First-principles data

Formula & Space group & System & Theory & Remark & Result \\
\hline
clean (110)-oriented AlAs surface & - & reaction NH3(g) → NH2* + H* (dissociative adsorption; NH2 goes to the Al atom and H to the As atom) at two bonded surface atoms (bare Al and bare As), cell area 1.36 nm² & transition-state theory on r²SCAN+rVV10 & this method missed its lab check on barriers & log10(r/s⁻¹) per free site from the gas at 1 Torr and 550 °C 2.7; log10(r/s⁻¹) per free site from the gas at 1 Torr and 700 °C 2.8; decadic logarithm of the unimolecular rate constant (s⁻¹) for reaction of the adsorbed complex at 400 °C 0.6; decadic logarithm of the unimolecular rate constant (s⁻¹) for reaction of the adsorbed complex at 550 °C 3.0; decadic logarithm of the unimolecular rate constant (s⁻¹) for reaction of the adsorbed complex at 700 °C 4.6 \\
Ti$_{5}$Si$_{3}$ & P6$_{3}$/mcm & Ti vacancy complexed with interstitial O, one Ti removed from the 4d site & RPBE & not checked against measurements; a lower pair with a displaced host atom isn't counted; only metastable, as the same atoms are lower as a pair & formation energy above that of the most favorable O site, at the Ti-rich extreme where the formation energy of a native defect falls to zero 5.88 eV; formation energy above that of the most favorable O site, at the Si-rich extreme where the formation energy of a native defect falls to zero 4.45 eV; ΔE$_{f}$ relative to the most stable O site (midpoint chemical potentials) 5.17 eV \\